NaAgGaAlO4 (I-4) was studied in DFT-LDA (remark: doubtful: it includes the strain energy of another functional's geometry), where its energy of mixing ΔE<sub>mix</sub> (reference states: Ag<sub>2</sub>GaAlO<sub>4</sub> and Na<sub>2</sub>GaAlO<sub>4</sub>, both in space group I-4) equals 1.216 meV per atom.